Calculations on AgAuPd in I4mm, #107 with LAK yield a calculated band gap of 0.00 eV. With PBEsol, we obtain for AgNi3Fe2 in P4/mmm, #123 a net moment of 1.14 μB per atom. With PET-MAD-S 1.6 (machine-learned potential), we obtain for Ga4InP2Sb3 in R3m, #160 (pressure: 4 GPa) a volume of 24.9 Å³ per atom. Calculations on Ir2CoAl3 in P-3m1 with rSCAN yield a volume of 12.8 Å³ per atom. Calculations on Mg2Ag4Si2Se5S3 in P1 with PBEsol yield a mean distance from S to its nearest neighbour of 2.150 Å. Calculations on Rb2CdF4 in I4/mmm (+1.6% biaxial strain in the (001) plane, other dimensions held) with r2SCAN yield a lowest optical phonon at the zone centre (negative if imaginary) of 49.60 cm⁻¹, a mean electronic relative permittivity of 2.131, a long-wavelength refractive index (mean over directions) of 1.460 and a birefringence (extraordinary less ordinary index) of -0.003. Calculations on ZnIr7 in Fm-3m, #225 with PET-MAD-S 1.6 (machine-learned potential) (remark: without LO-TO splitting) yield a top optical phonon of 214 cm⁻¹. With r2SCAN+D3(BJ), we obtain for SrSiAs2 in I-42d, #122 a hole mass (harmonic mean over directions) of 0.300 m_e. With HSE06, we obtain for Pt4TaHf in Pmmm, #47 an energy of formation of -1.08 eV per atom. With r2SCAN, we obtain for InTlCl2F4 in C2/m, #12 (remark: doubtful) a hole mass (harmonic mean over directions) of 1.354 m_e. Calculations on MoIr2Al in P4/mmm with AM05 yield a density of states within about 0.2 eV of the Fermi level of 0.295 states/eV per atom and a mean Fermi velocity of 6.965 10⁵ m/s. With LDA, we obtain for BiRbK2F6 in R3, #146 (+3% biaxial strain in (11-20), no Poisson relaxation) an energy relative to the unstrained cell of 7.134 meV/atom and a mean in-plane stress, positive in tension of 1.860 GPa. With r2SCAN-L, we obtain for Ag2BaSi2 in I4/mmm, #139 a volume of 22.0 Å³ per atom. With optB88-vdW, we obtain for Nb2LiNaS4 in P-3m1, #164 a hole mass (harmonic mean over directions) of 0.641 m_e, a shear modulus (Hill average) of 56.32 GPa, a Young's modulus (Hill average) of 138.2 GPa, an elastic constant C11 of 177.8 GPa and an elastic constant C12 of 53.01 GPa. Calculations on Hg4Zn2Se3S3 in P1, #1 with PBEsol yield a bulk modulus of 60 GPa. Calculations on SrMgTi2N4 in P4mm with HLE17 yield a hole mass (harmonic mean over directions) of 0.521 m_e. Calculations on ZnTi3 in I4/mmm, #139 with BEEF-vdW yield a lowest optical phonon at the zone centre (negative if imaginary) of 163.1 cm⁻¹. With LDA, we obtain for Ag2SiTeO6 in R3, #146 (remark: doubtful: it includes the strain energy of another functional's geometry) an energy of formation of -1.48 eV per atom. With r2SCAN+D3(BJ), we obtain for Sr2TeBr2 in R-3m, #166 (remark: without LO-TO splitting) a top optical phonon of 162 cm⁻¹. Calculations on Cd2LiNaI6 in Cm, #8 with PET-MAD-S 1.6 (machine-learned potential) yield a volume of 37.9 Å³ per atom. With HSE06, we obtain for MoVZr in P3m1, #156 (in the unit cell of ZrNbMo) (remark: without LO-TO splitting) a top optical phonon of 238 cm⁻¹. Calculations on InCr4 in I4/m, #87 with r2SCAN yield a lattice constant a of 6.662 Å, a lattice constant c of 2.938 Å, a density of 8.221 g/cm³ and a mean distance to the nearest neighbour of 2.502 Å. With PBEsol, we obtain for Al2CuSe4 in I-42m, #121 a volume of 22.6 Å³ per atom. With vdW-DF-cx+SOC, we obtain for Fe6SnGe in P4/mmm a density of states within about 0.2 eV of the Fermi level of 0.964 states/eV per atom, a largest spin moment on one atom of 2.298 μB and a largest orbital moment on one atom, in size of 0.081 μB.